Simulation summary

| compound | symmetry | system | functional | remark | defect formation enthalpy ΔH_f [eV] |
|---|---|---|---|---|---|
| Ag14GaGe | Amm2 | neutral N interstitial, 32-atom cell, from the pure elements | DFT-HSE06 | doubtful: it includes the strain energy of another functional's geometry | 2.4 |
| MgCd2Zn2O5 | I-4m2 | neutral Li interstitial, 50-atom cell, from the pure elements | DFT-r2SCAN | - | -1.3 |
| Sc8As3Te4S | R-3m, No. 166 | neutral H at an interstitial site, supercell size: 32 atoms, reference: pure elements | DFT-HSE06 | doubtful: it includes the strain energy of another functional's geometry | 0.3 |
| GeSi11 | C222 | neutral Si vacancy (site 3 of 5), 24-atom cell, Ge-rich | DFT-HSE06 | doubtful: it includes the strain energy of another functional's geometry | 4.0 |
| NbRhPtPd | I-4m2, No. 119 | neutral Rh antisite on the Nb site, supercell size: 32 atoms, reference: pure elements | DFT-PBEsol | - | 2.1 |
| Cs2LiBi | Cmcm | neutral Li vacancy, 32-atom cell, from the pure elements | DFT-PBEsol | - | 1.4 |
| BaSi2-type SrGe2 | - | neutral vacant Sr site (11-fold site), 24-atom host supercell, Ge-rich regime | TM | doubtful: it includes the strain energy of another functional's geometry | 2.5 |
| CsNa2CuS2 | I4mm, No. 107 | neutral vacant S site (site 2 of 2), supercell size: 30 atoms, reference: pure elements | DFT-r2SCAN | - | 4.1 |
| LiRuBi2O6 | P21/c | neutral Bi-on-Li antisite, 40-atom cell, from the pure elements | r2SCAN+D3(BJ)-ATM | not the ground state | 3.2 |
| BaPtZn4 | Pmma, No. 51 | neutral vacant Zn site (site 2 of 3), supercell size: 24 atoms, reference: pure elements | PET-MAD-S 1.6 (machine-learned potential) | - | 0.4 |
| In7P3AsSb3 | Cm, No. 8 | neutral vacant In site (site 5 of 7), supercell size: 42 atoms, reference: pure elements | DFT-r2SCAN | - | 2.1 |
| Mg2CdHg4Te7 | Cm, No. 8 | neutral vacant Te site (site 7 of 7), supercell size: 42 atoms, reference: pure elements | DFT-r2SCAN | - | 3.6 |
| Fe9Co2Pt | P4/mmm, No. 123 | neutral Pt antisite on the Fe site (next to 4 Co and 10 Fe), supercell size: 24 atoms, reference: pure elements | SCAN+rVV10 | doubtful: it includes the strain energy of another functional's geometry | -0.7 |
| Sc4NiIn3 | P4/mmm, No. 123 | neutral Sc antisite on the In site (site 2 of 2), supercell size: 32 atoms, reference: pure elements | DFT-r2SCAN | - | 1.0 |
| Y2Pt5Cu5 | Pmmm, No. 47 | neutral H at an interstitial site, supercell size: 24 atoms, reference: pure elements | DFT-HSE06 | doubtful: it includes the strain energy of another functional's geometry | 0.3 |
| Y2Pd6B | P4/mmm | neutral B vacancy, 36-atom cell, from the pure elements | DFT-HSE06 | doubtful: it includes the strain energy of another functional's geometry | -1.0 |